{"formula": "zinc metasilicate (ZnSiO₃)", "sg": "No. 72", "xc": "GGA-PBEsol", "formation energy [eV atom⁻¹]": -2.28, "observed": "ZnSiO3 (phase not stated): formation enthalpy = -1232 kJ/mol, or -2.554 eV/atom (298 K)"}
{"formula": "CsRbSnI6", "sg": "F-43m", "xc": "GGA-PBE", "formation energy [eV atom⁻¹]": -1.04}